Simulation summary

At the LDA level, BaSiN₂ in I4̄2d (+2.4% isotropic strain within the (110) plane) shows a ⟨ε_∞⟩ of 6.266 and a mean long-wavelength refractive index of 2.503.
According to r2SCAN, ordered Cs₀.₂K₀.₈F in C2/m has a ⟨ε_∞⟩ of 2.030 and a mean long-wavelength refractive index of 1.425.